Simulation summary

Crystal & Space group & Theory & Electron effective mass [m0] \\
\hline
YNiF5 & C2/c & r²SCAN+U & 15.00 \\